Calculated properties

crystal; case; functional; remark; result
gas-phase reaction cyclo[CH(CH3)CH2CH2CH2CH2CH2] → cyclo[CH(CH3)CH2CH2CHCHCH2] + H2; -; optB88-vdW//PBE0-D3(BJ); not checked against measurements; molar reaction enthalpy at 298 K 105.1 kJ/mol
gas-phase reaction InCl2(OMe) → InHCl2 + HCHO; -; r2SCAN-D4//PBE0-D3(BJ); not checked against measurements; enthalpy change of the reaction at 298 K 100.8 kJ/mol
gas-phase reaction CrO2(NMe2)2 → CrO2H(NMe2) + MeN=CH2; -; r2SCAN-D4//PBE0-D3(BJ); not checked against measurements; enthalpy change of the reaction at 298 K 166.5 kJ/mol
gas-phase reaction CH3C(O)OH + cyclo[OSiH2OSiH2OSiH2] → CH3C(O)OSiH2OSiH2OSiH2OH; "second reactant: a molecular model of a siloxane ring of three Si; surface modeled: silica"; r2SCAN-D4//ωB97X-D3(BJ); not checked against measurements; ΔH of reaction at 298 K -26.4 kJ/mol
gas-phase reaction Hf(CH3)2Cp2 + cyclo[OSiH2OSiH2] → Hf(OSiH2OSiH2(cyclo[CHCHCHCHCH]))(CH3)2Cp; "second reactant: a molecular model of a siloxane ring of two Si; surface modeled: silica"; PW6B95-D3(BJ)//ωB97X-D3(BJ); not checked against measurements; ΔH of reaction at 298 K -51.4 kJ/mol
formation of Ga(SiH2F)F2 from GaF3 and SiH2 via gas-phase insertion; -; PBE0-D3(BJ)//ωB97X-D3(BJ); -; ΔH of reaction at 298 K -322.4 kJ/mol
the gas-phase reaction SiH3OH → SiHOH + H2; -; CCSD(T)//PBE0-D3(BJ); not checked against measurements; molar reaction enthalpy at 298 K 184.7 kJ/mol
the gas-phase reaction CH3CH2CH2CH3 → 2 C2H5; -; r2SCAN+rVV10//PBE0-D3(BJ); -; molar reaction enthalpy at 298 K 328.3 kJ/mol
gas-phase reaction Sc(MeCp)3 → Sc(cyclo[C(CH2)CHCHCHCH])(MeCp) + cyclo[C(CH3)CHCH2CHCH]; -; rev-vdW-DF2//PBE0-D3(BJ); not checked against measurements; molar reaction enthalpy at 298 K 180.5 kJ/mol
gas-phase reaction W(NEtMe)5 → W(NHMe)(NEtMe)4 + C2H4; -; ωB97M-V//PBE0-D3(BJ); not checked against measurements; "enthalpy change of the reaction at 298 K 70.9 kJ/mol; reaction Gibbs free energy at 298 K and 1 bar 22 kJ/mol; reaction Gibbs free energy at 500 K and 1 bar -13 kJ/mol; reaction Gibbs free energy at 700 K and 1 bar -47 kJ/mol"
gas-phase reaction AlCpI2 → AlI2 + Cp; -; optB88-vdW//PBE0-D3(BJ); not checked against measurements; molar reaction enthalpy at 298 K 282.6 kJ/mol
gas-phase reaction SiH3(NSi2H6) + H2O → SiH3(OH) + disilazane; NSi2H6: disilylamido; r2SCAN-D4//PBE0-D3(BJ); not checked against measurements; enthalpy change of the reaction at 298 K -25.4 kJ/mol
gas-phase reaction CH3N(CH3)CH2CHNCH3 → CH3N(CH3)CH2CHN + CH3; -; RPBE//PBE0-D3(BJ); not checked against measurements; molar reaction enthalpy at 298 K 270.3 kJ/mol
O-transfer channel of the gas-phase CrO2Cl2 + CO reaction leading to CrOCl2 + CO2; -; PW6B95-D3(BJ)//ωB97X-D3(BJ); the same calculation in ωB97M-V missed its lab check on transition metals' reaction enthalpies; ΔH of reaction at 298 K -221.5 kJ/mol
gas-phase reaction Ti(OEt)4 → TiH(OEt)3 + MeCHO; -; PBE0-D3(BJ); not checked against measurements; "enthalpy change of the reaction at 298 K 215.9 kJ/mol; ΔrS(298 K, 1 bar) 173 J/(mol K)"
reaction of SiH2Cl2 with (CH3)3CNH2 to form SiH2ClNHC(CH3)3 and HCl in the gas phase; -; PW6B95-D3(BJ)//ωB97X-D3(BJ); -; ΔH of reaction at 298 K 22.6 kJ/mol